Simulation summary

When β-Si$_{3}$N$_{4}$(0001) with 6.0 × 10¹⁴ F/cm² and 6.0 × 10¹⁴ NH/cm², after taking up 4.0 × 10¹⁴ HF/cm² (1.50 nm² slab cell) is calculated with r2SCAN+rVV10 (remark: a rebuilt layer, which a real surface needn't reach), the valence band maximum of the slab's upper half relative to vacuum is -6.47 eV and the lowest unoccupied state in the upper half of the slab, referenced to the vacuum level is -1.24 eV.
When the Se + Ta system (two neutral atoms in free space) (lowest-energy state found, with respect to the isolated atoms) is calculated with scalar-relativistic Hartree-Fock (remark: not checked against measurements), the potential energy of interaction with the atoms 0.8 Å apart is 502.9 eV and the potential energy of interaction with the atoms 0.9 Å apart is 311.4 eV.
We ran ωB97M-V//r2SCAN+rVV10 on H2 adsorbed on AlN(0001), with NH2 on three in four of the top Al atoms and NH3 on the rest (coverage 1.00 per nm², intact) (remark: not checked against measurements; the slab has an unscreened polarization field) and found that its adsorbate binding energy E$_{b}$ (more negative = stronger binding) is -0.06 eV.
When the Wulff shape of polar orthorhombic (Pca21) Hf0.5Zr0.5O2 (polar axis c, with water at a chemical potential of -1.5 eV from a free molecule's energy at 0 K, built from the faces (001), (010), (011), (100), (101), (110), (111)) is calculated with r2SCAN+rVV10 (remark: not checked against measurements), the area share of the (101) faces is 6 %.
We ran PBE0-D3(BJ)//ωB97X-D3(BJ) on the fragmentation of gaseous Ir(CO)(NO) into Ir(CO) and NO⁻ upon electron capture (remark: not checked against measurements) and found that its thermochemical threshold E$_{th}$(0 K) is 2.39 eV.
When a 4-atom Bi cluster on Ti(0001) (lowest form found, unreacted with the surface) is calculated with r2SCAN+rVV10 (remark: this method missed its lab check; the slab's magnetism may be an artefact), the average adatom–adatom binding energy per atom of the cluster, isolated-adatom reference (positive = attractive) is 0.02 eV and the average energy per atom needed to remove all atoms of the cluster from the surface to vacuum as free atoms is 4.11 eV.
We ran B3LYP-D4/C-PCM on the second transition state for Ge–O bond cleavage by aqueous F⁻ in the GeO$_{2}$ cluster model Ge(OH)$_{3}$-OGeH$_{3}$ (3 further explicit waters, etchant at 1 mol/L, associative path; at this point: 2 H transfers) and found that its Ge–O distance to the leaving group is 2.041 Å and its magnitude of the imaginary wavenumber is 952 cm⁻¹.
We ran LAK on r2SCAN geometries on an O atom (bonded to 1 In, 1 Ga and 1 Zn; 1.69 Å from the defect) at interstitial H (charge +1; as a hydroxyl; nearest metals Ga at 2.3 Å, Ga at 2.5 Å, Zn at 2.6 Å, In at 2.7 Å and Zn at 3.2 Å) in a-In–Ga–Zn–O with cation ratio In:Ga:Zn = 2:2:1 (remark: such values missed their lab check; a learned potential made the glass) and found that its ¹⁷O quadrupole coupling constant (C_Q) is 4.00 MHz.
When the gas-phase ion-pair formation e⁻ + Zn(Me-amd)2 → Zn(Me-amd)⁺ + Me-amd⁻ + e⁻ (Me-amd: N,N'-dimethylacetamidinato) is calculated with r2SCAN-D4//ωB97X-D3(BJ) (remark: not checked against measurements), the thermochemical threshold E$_{th}$(0 K) is 8.58 eV.
We ran r2SCAN ΔSCF on r2SCAN+rVV10 geometries on a C atom (bonded to H and 2 C; one of 2 alike) of intact adsorbed NiCp2 on clean (110) surface of RuAl (areal coverage of 1.00 per square nanometer) (remark: its lab check passed, but had no case like this; partly dissociated, with a bond stretched by over 18%) and found that its C 1s core-level binding energy relative to E$_{F}$ (calibrated against one experimental peak) is 283.76 eV.
We ran r2SCAN meta-GGA on a free-standing (110) nanofilm (thickness 1.84 nm) of tetragonal Al$_{2}$Cu (No. 140) (17-layer slab, Al-terminated on both sides, outermost Al–Al interlayer spacing 1.35 Å before relaxation, ordered N adlayer on the top surface at 4.9 atoms/nm², transport along [001] at 300 K, projected onto atomic spheres) and found that its fraction of the ballistic conductance carried by layer 12 from the top (Al) is 2.8 %, its fraction of the ballistic conductance carried by layer 13 from the top (Al) is 5.4 %, its fraction of the ballistic conductance carried by layer 14 from the top (Al) is 2.4 %, its fraction of the ballistic conductance carried by layer 15 from the top (Cu) is 12.9 %, its fraction of the ballistic conductance carried by layer 16 from the top (Al) is 2.2 % and its fraction of the ballistic conductance carried by layer 17 from the top (Al) is 5.1 %.
We ran r2SCAN on r2SCAN+rVV10 geometries on an unsupported 5-cation-layer (111) slab cleaved from ferroelectric o-ZrO$_{2}$ (Pca21) (polar axis: c, biaxial strain: -3%, adsorbates per 43 Å² cell: 1 OH⁻ (positive face) + 1 H⁺ (negative face)) (remark: not checked against measurements) and found that its surface energy σ (mean of both faces, relative to the equally strained crystal and free H2O at 0 K) is 0.8 J/m², its energy relative to the bulk monoclinic (P21/c) phase without strain and free H2O at 0 K is 347.9 meV per cation and its bulk energy change from the unstrained monoclinic (P21/c) phase to the parent crystal at the slab's strain is 140.7 meV per cation.
When a Ga atom (bonded to 4 O; 3.04 Å from the defect) at an O vacancy holding two H (charge 0; as two H on metals; the missing O was bonded to 2 In and 1 Ga; nearest metals Ga at 1.9 Å, In at 2.1 Å, In at 2.2 Å, Ga at 3.6 Å and In at 3.7 Å) in amorphous In-Ga-O with In:Ga = 1:1 is calculated with HSE06 on r2SCAN geometries (remark: such values missed their lab check; a learned potential made the glass; the sign means little, as η is near 1), the quadrupole interaction constant C_Q of the ⁷¹Ga nucleus is -18.5 MHz.
We ran r2SCAN-D4//ωB97X-D3(BJ) on the gas-phase dissociative ionization e⁻ + HfCl4(thf) → HfCl4 + THF⁺ + 2 e⁻ (thf: tetrahydrofuran) (remark: not checked against measurements) and found that its thermochemical threshold E$_{th}$(0 K) is 9.84 eV.
When the midpoint of the γ-line for 1/6[11$\bar{2}$] slip on (111) in a disordered fcc Ag$_{0.25}$Au$_{0.75}$ solid solution (segregation-free) is calculated with PBEsol on r2SCAN geometries (remark: not checked against measurements), the generalized stacking-fault energy γ$_{GSF}$ is 104 mJ/m².
When the reaction AsH2C(CH3)3(g) → AsHC(CH3)3* + H* (dissociative adsorption) at two neighbouring atoms of a step's edge (bare Si and bare Si) on otherwise H-passivated Si(001)-2×1 surface with non-rebonded SB steps (in-plane supercell area 4.73 nm²) is calculated with r2SCAN+rVV10 (remark: this method missed its lab check on barriers; a spin crossing wasn't calculated), the barrier height referenced to the adsorbed state is 0.13 eV, the TS energy vs. separated reactants is -0.96 eV and the reverse barrier from an intermediate is 1.64 eV.